Q: What does PBEsol give for a (110) film of Sc₂PtSn intermetallic (about 9 Å thick (on the ordered crystal's own axes), with Hf for the outermost Sc)?
A: The work function Φ is 4.05 eV.

Q: What does N12 give for Zr3MoZn2 in Cmmm?
A: The cell volume per atom is 18.3 Å³ per atom.

Q: What does r2SCAN give for strontium calcium arsenide (SrCa₂As₂) in P-3m1, No. 164?
A: The cell parameter a is 4.811 Å and the unit cell dimension c is 7.634 Å.

Q: What does PBEsol give for a neutral vacancy on the Zn sublattice (VZn) in silver zinc gallium oxide (AgZn₂GaO₄) in I-42m, No. 121 (32-atom cell)?
A: The density of states within about 0.4 eV of the Fermi energy is 0.286 states/eV per atom.

Q: What does vdW-DF2 give for the (11-20) surface of Pb3Se2Te in P-3m1 (8.8 Å film)?
A: The IP is 5.02 eV.

Q: What does PBEsol give for the (110) face of Mg₄GaSn₅ intermetallic in P4/mmm, No. 123 (9.4 Å film)?
A: The work function Φ is 4.00 eV.

Task: estimate the r2SCAN50 result for GeSb2Se2Te2 in Cm.
Answer: calculated largest eigenvalue gap in the neighborhood of the Fermi level 1.720 eV and calculated occupied-unoccupied gap 1.720 eV

Q: What does HSE03 give for cesium copper fluoride (CsCuF₃) in I4/mcm, No. 140?
A: The bulk modulus B is 28 GPa.

Q: What does HSE06 give for TiTaNbRu₃ intermetallic in P4mm, No. 99?
A: The density of states within about 0.4 eV of the Fermi energy is 0.535 states/eV per atom.

Task: estimate the HSE06 result for the (001) face of calcium iron nitride (Ca₃FeN₃) in Cmcm, No. 63 (9.9 Å film).
Answer: maximum spin magnetic moment on a single atom 2.418 μ_B

Q: What does PBEsol give for Ag4CuIn in P3m1?
A: The second-order elastic constant C33 is 169.2 GPa, the second-order elastic constant C44 is 36.13 GPa, the Poisson's ratio (Hill) is 0.404, the polycrystalline longitudinal sound velocity is 3.671 km/s, the polycrystalline transverse sound velocity is 1.472 km/s and the Debye temperature ΘD from the average sound velocity is 193.8 K.

Task: estimate the PBEsol result for the (010) surface of Mg2CdS3 in Fdd2 (6.0 Å film).
Answer: IP 6.13 eV